At the r²SCAN+rVV10 level, SiHCl<sub>3</sub> on NH<sub>2</sub>/H-terminated Si(100)-(2×1), one of each per dimer, with the NH<sub>2</sub> groups all on one side of the dimer row (coverage 0.85 per nm², intact) (remark: not checked against measurements; distant slab atoms move, so it may depend on the cell's size) shows an energy of adsorption, negative when adsorption is favorable of -0.46 eV.